Calculated properties

compound, system, theory, remark, result
Al vacancy in the near-interface region of SiO2 on polar-face Al0.25Ga0.75N, "3.9 Å into the Al0.25Ga0.75N from interface 2, the N face, (000-1), of Al0.25Ga0.75N against SiO2, at a site bonded to 4 N, Fermi level at the VBM of Al0.25Ga0.75N, against fcc Al", r2SCAN meta-GGA, one site in one model; not converged with the cell's size; not checked against measurements, formation energy of the -2 charge state 11.65 eV
P on Si's site with added H near the interface of SiO2 on Si(001), 7.8 Å into the Si from interface 1, TASK, one site in one model; shallow levels aren't counted; the passivant doesn't stay bonded at the defect, equilibrium charge state at EF = E_VBM of Si 2 e; stable charge q with the Fermi energy at the bottom of the Si conduction band 0.00 e